Calculations on AgIn2BiS2 (I-4m2) with PET-MAD-S 1.6 (machine-learned potential) yield a bulk elastic modulus of 47 GPa.
Calculations on orthorhombic CdZnO2 (cadmium zinc oxide) (Pmc21) with BLYP yield a calculated energy band gap of 0.19 eV.
With r2SCAN, we obtain for tetragonal CaCo2Ge2 (calcium cobalt germanide) (I4/mmm) an average volume per atom of 15.9 Å³ per atom.
With rev-vdW-DF2, we obtain for TaNbPt2Au8 (C2/m) a near-Fermi-level density of states (DOS, window half-width ≈ 0.4 eV) of 0.704 states/eV per atom.